crystal; case; functional; remark; energy relative to the polar Pca21 film [meV per formula unit]
monoclinic P21/c HfO2 with 6.25% cation-site Gd doping and 1.56% of O sites vacant for charge compensation; polar-phase (111) in-plane lattice, ε∥ = -1%, this phase in its lowest-energy epitaxial orientation, single quasirandom Hf30Gd2O63 supercell; GGA-PBEsol; "not checked against measurements; the monoclinic phase is strongly distorted"; 16.2
monoclinic P21/c Hf0.5Zr0.5O2 with 12.5% cation-site La doping and 3.12% of O sites vacant for charge compensation; polar-phase (001) in-plane lattice, ε∥ = +2%, this phase in its lowest-energy epitaxial orientation, single quasirandom Hf14Zr14La4O62 supercell; HSE06 on r2SCAN+rVV10 geometries; "not checked against measurements; the polar phase is strongly distorted"; -47.8